Simulation summary

At the r2SCAN with semicore states level, an O atom (bonded to 1 In and 2 Ga at 1.86 to 2.11 Å) in amorphous In-Ga-O with In:Ga = 1:1 (defect-free, melt-quenched sample 6) (remark: such values missed their lab check; a learned potential made the glass) shows a ¹⁷O quadrupole coupling C_Q (eQV_zz/h) of 2.61 MHz. At the DFT-r2SCAN level, an O atom (bonded to 1 In and 3 Zn; 2.82 Å from the defect) at interstitial H (charge -1; as H on metal; nearest metals Zn at 1.6 Å, Zn at 1.9 Å, In at 2.0 Å, Zn at 2.2 Å and In at 3.4 Å) in In-Ga-Zn oxide (amorphous, 5:1:6 metal atomic ratio) (remark: such values missed their lab check; a learned potential made the glass; usually not the lowest form at this charge) shows a ¹⁷O quadrupole coupling C_Q (eQV_zz/h) of -1.34 MHz and an electric-field-gradient (EFG) asymmetry η of 0.78. According to HSE06 on r2SCAN geometries, an O atom (bonded to 2 In and 1 Zn; 3.24 Å from the defect) at an O vacancy (charge +2; the missing O was bonded to 2 In and 2 Zn; nearest metals Zn at 1.9 Å, In at 1.9 Å, Zn at 2.0 Å, In at 2.5 Å and Zn at 3.0 Å) in amorphous In-Zn-O with In:Zn = 1:2 (remark: such values missed their lab check; a learned potential made the glass) has a ¹⁷O quadrupole coupling C_Q (eQV_zz/h) of 4.17 MHz. According to LAK on r2SCAN geometries, an O atom (bonded to 2 In and 2 Zn; 3.59 Å from the defect) at an O vacancy with one H 3.0 Å away (charge -1; as H on metal; the missing O was bonded to 1 In, 1 Ga and 1 Zn; the metals nearest to the vacant site are Zn at 1.6 Å, In at 2.0 Å, Ga at 2.5 Å, Zn at 3.1 Å and Zn at 3.5 Å) in melt-quenched amorphous InGaZnO₄ (quench rate 270 K/ps) (remark: such values missed their lab check; a learned potential made the glass; it may ionize in a larger cell; metals trap two of the electrons, and in HSE06 such forms are almost never as stable as charge +1; includes a lasting rearrangement of the glass) has a ¹⁷O quadrupole coupling C_Q (eQV_zz/h) of 1.30 MHz. According to LAK on r2SCAN geometries, an O atom (bonded to 1 In, 1 Ga and 1 Zn; 3.76 Å from the defect) at interstitial H (charge -1; as a hydroxyl; nearest metals Ga at 2.5 Å, In at 2.6 Å, In at 2.7 Å, In at 3.0 Å and In at 3.2 Å) in In-Ga-Zn oxide (amorphous, 2:3:1 metal atomic ratio) (remark: such values missed their lab check; a learned potential made the glass; it may ionize in a larger cell; metals trap two of the electrons, and in HSE06 such forms are almost never as stable as charge +1) has a ¹⁷O quadrupole coupling C_Q (eQV_zz/h) of 3.45 MHz. At the DFT-r2SCAN level, an O atom (bonded to 1 Ga and 3 Zn; 3.90 Å from the defect) at an O vacancy holding one H (charge -1; as H on metal; the missing O was bonded to 1 Ga and 3 Zn; nearest metals Zn at 1.7 Å, Ga at 1.9 Å, Zn at 1.9 Å, Zn at 2.0 Å and Zn at 3.5 Å) in amorphous Ga-Zn-O with Ga:Zn = 1:2 (remark: such values missed their lab check; a learned potential made the glass; it may ionize in a larger cell; metals trap two of the electrons, and in HSE06 such forms are almost never as stable as charge +1) shows a ¹⁷O quadrupole coupling C_Q (eQV_zz/h) of 2.80 MHz and an electric-field-gradient (EFG) asymmetry η of 0.59. According to LAK on r2SCAN geometries, an O atom (bonded to 3 In; 3.71 Å from the defect) at interstitial H (charge -1; as a hydroxyl; nearest metals In at 2.3 Å, Zn at 2.4 Å, In at 2.5 Å, In at 2.7 Å and In at 2.9 Å) in In-Ga-Zn oxide (amorphous, 10:1:1 metal atomic ratio) (remark: such values missed their lab check; a learned potential made the glass; it may ionize in a larger cell; metals trap two of the electrons, and in HSE06 such forms are almost never as stable as charge +1; includes a lasting rearrangement of the glass) has a ¹⁷O quadrupole coupling C_Q (eQV_zz/h) of 4.27 MHz. At the HSE06 on r2SCAN geometries level, an O atom (bonded to 4 Zn; 2.97 Å from the defect) at interstitial H (charge -1; as a hydroxyl; nearest metals Zn at 2.5 Å, Zn at 2.5 Å, Zn at 2.5 Å, Zn at 2.8 Å and Ga at 3.2 Å) in In-Ga-Zn oxide (amorphous, 1:1:4 metal atomic ratio) (remark: such values missed their lab check; a learned potential made the glass; it may ionize in a larger cell; metals trap two of the electrons, and in HSE06 such forms are almost never as stable as charge +1) shows a ¹⁷O quadrupole coupling C_Q (eQV_zz/h) of 3.66 MHz.